Calculated properties

## ⅔ F + ⅓ Sb on Ge(111) at +0.7% strain
VASP (PBE) results
grafting energy: -0.407 eV per site